intermetallic Y6Ni6AlGa2 (Immm, #71) / PET-OMat-S (machine-learned potential) / volume 18.7 Å³ per atom
Ba4MgCd3 (Im-3m) / BEEF-vdW / volume 39.9 Å³ per atom
La2YIn3S6 (C2/m) / SevenNet-l3i5 (machine-learned potential) / volume 28.4 Å³ per atom
CaZnPH (R-3m, #166) / DFT-PBEsol / volume 16.2 Å³ per atom